First-principles data

Within r²SCAN, Nb2MnCo9 (P4/mmm) is found to have a V$_{zz}$ at the Nb nucleus of -0.97 ×10²¹ V/m², a Nb quadrupolar asymmetry parameter η$_Q$ of 0.00, a magnitude of e²qQ/h at the Nb site of 7.47 MHz, a highest NQR transition frequency for Nb of 1.25 MHz, a V$_{zz}$ at the Mn nucleus of 0.64 ×10²¹ V/m² and a Mn quadrupolar asymmetry parameter η$_Q$ of 0.00.
Within r²SCAN+rVV10, C$_9$H$_9$NO$_2$S (P$\bar{1}$) is found to have an elastic stiffness C11 of 18.8 GPa, an elastic stiffness C12 of 15.6 GPa, an elastic stiffness C13 of 7.0 GPa, an elastic stiffness C22 of 37.6 GPa, an elastic stiffness C23 of 11.3 GPa and an elastic stiffness C33 of 16.5 GPa.